crystal  symmetry  system  functional  remark  result
Ga2InScSe6  P-3m1  neutral gallium-on-scandium antisite, supercell size: 40 atoms  DFT-PBE  -  mean outward displacement of first-shell atoms from the defect site 0.140 Å; largest atomic shift in the host crystal 0.906 Å
NiW(110) surface  P4/mmm  11.3 Å thin film  DFT-PBE  -  work function 4.38 eV
NbAs  I41md  (110) surface, 4.9 Å film  PET-OMat-S (machine-learned potential)  -  surface energy 1.49 J/m2
MnFe5  P2/m  (100) surface, 9.6 Å film  DFT-PBEsol  doubtful  net spin moment 1.80 μ_B/atom